Within DFT-PBEsol, CaB2HfO6 (No. 167) (-1.2% biaxial strain in the (0001) plane) is found to have a strain-induced change in total energy of 2.549 meV per atom and a mean biaxial stress (tension positive) of -3.039 GPa. Within DFT-PBEsol, Li3Sc3Ag3Al2Ga (No. 44) (-1% biaxial strain in the (001) plane) is found to have a strain-induced change in total energy of 1.164 meV per atom and a mean biaxial stress (tension positive) of -1.149 GPa.